DFT results

Calculations on Cl4 Cr1 Rb2 in I4/mmm with PBEsol (remark: without LO-TO splitting) yield a top zone-centre optical mode of 271 cm-1.